Q: What does PET-OMat-S (machine-learned potential) give for PtNiSi (I$\bar{4}$m2, tetragonal)?
A: The formation energy is -0.6 eV/atom.

Q: What does DFT-LDA give for β-ZrSi (Cmcm) (remark: doubtful: it includes the strain energy of another functional's geometry)?
A: The formation energy is -1.0 eV/atom.
In the lab, ZrSi (phase not stated) shows a formation enthalpy of -154.81 kJ/mol (298 K).